{"compound": "W", "space_group": "Im-3m", "system": "O trapped at a vacancy, O next to 5 W, including the vacancy's formation, O taken from H2O with release of H2", "method": "RPBE on rescaled r²SCAN geometries", "remark": "not checked against measurements", "solution energy (without zero-point energy) [eV]": 3.74, "solution energy (with zero-point energy from r2SCAN) [eV]": 3.52}
{"compound": "Ti(cyclo[CCHCHCHCH])Cl3 adsorbed on Al-terminated Al3Ti(110)", "method": "rev-vdW-DF2", "remark": "this method missed its lab check", "formation energy (against Ti(s), CH4(g), HCl(g) and H2(g)) [eV]": -0.11}